Computed values

## Cu2Y2O5 (space group Pna21, No. 33)
HSE06 results
calculated electronic band gap: 3.60 eV

## K5ErMo4O16 (space group C2/c)
r2SCAN results
compression modulus: 38 GPa

## Lu2O2Se (space group P63/mmc, No. 194)
r2SCAN+rVV10 results
ΔE_f: -3.41 eV atom⁻¹

## (110)-oriented TiSi2 surface (space group I41/amd, No. 141)
r2SCAN results
surface energy per unit area: 1.69 J/m²